Calculated properties

B2GP-PLYP-D3(BJ)//ωB97X-D3(BJ) gives the gas-phase dissociation RhMe(CO)4 → RhMe(CO)3 + CO (remark: not checked against measurements) a bond dissociation energy at 0 K of 0.74 eV. B2GP-PLYP-D3(BJ)//ωB97X-D3(BJ) gives the gas-phase dissociation HNO3 → HONO + O (parent molecule: nitric acid) (remark: not checked against measurements) a bond dissociation energy at 0 K of 3.11 eV. B2GP-PLYP-D3(BJ)//ωB97X-D3(BJ) predicts that the gas-phase dissociation GaMe(tBu) → Ga(tBu) + CH3 (remark: not checked against measurements) has a bond dissociation energy at 0 K of 1.43 eV. PBE0-D3(BJ)//ωB97X-D3(BJ) gives the gas-phase dissociation GeH(OMe)2 → GeH(OMe) + OCH3 (remark: not checked against measurements) a bond dissociation energy at 0 K of 2.07 eV. r²SCAN-D4//ωB97X-D3(BJ) predicts that vapor-phase PH2(CF3) splitting into neutral PH2 and CF3 fragments (remark: not checked against measurements) has a bond dissociation energy at 0 K of 2.81 eV. r²SCAN-D4//ωB97X-D3(BJ) predicts that the vapor-phase elimination of atomic Cl from Si(SiCl3)Cl2 to give Si(SiCl3)Cl (remark: not checked against measurements) has a bond dissociation energy at 0 K of 3.75 eV. r²SCAN-D4//ωB97X-D3(BJ) predicts that vapor-phase Co(CO)(NO)(N2) splitting into neutral Co(NO)(N2) and CO fragments (remark: not checked against measurements) has a bond dissociation energy at 0 K of 1.91 eV. ωB97M-V//ωB97X-D3(BJ) predicts that the gas-phase dissociation SiFClI → SiFI + Cl (remark: not checked against measurements) has a bond dissociation energy at 0 K of 2.73 eV. CCSD(T)//ωB97X-D3(BJ) gives the gas-phase dissociation BH3(CO) → BH3 + CO (remark: not checked against measurements) a bond dissociation energy at 0 K of 0.95 eV. PBE0-D3(BJ)//ωB97X-D3(BJ) predicts that the gas-phase dissociation TiF2Cl2 → TiFCl2 + F (remark: not checked against measurements) has a bond dissociation energy at 0 K of 5.38 eV. r²SCAN-D4//ωB97X-D3(BJ) gives the gas-phase dissociation CuCl(NCMe) → Cu(NCMe) + Cl (NCMe: acetonitrile) (remark: not checked against measurements) a bond dissociation energy at 0 K of 5.18 eV. PBE0-D3(BJ)//ωB97X-D3(BJ) predicts that vapor-phase HfCl4(OH2) splitting into neutral HfCl4 and H2O fragments (remark: not checked against measurements) has a bond dissociation energy at 0 K of 0.59 eV.